Compound & Space group & Case & Functional & Result \\
\hline
trigonal Al₂GaAs₃ & No. 157 & - & DFT (r2SCAN) & electron effective mass 0.13 m_e \\
Y2SeO5 & Aem2 & - & r²SCAN+D3(BJ) & hole effective mass (harmonic mean over directions) 1.974 m_e \\
Cd4ZnS4Se & R3m & +1.2% biaxial strain in the (0001) plane & PET-OMat-S (machine-learned potential) & strain energy per atom 2.111 meV per atom; average in-plane normal stress (+ tensile, − compressive) 1.113 GPa \\
tetragonal ZnSr₄S₅ & No. 139 & - & SevenNet-l3i5+D3(BJ) (machine-learned potential) & volume per atom 25.1 Å³/atom \\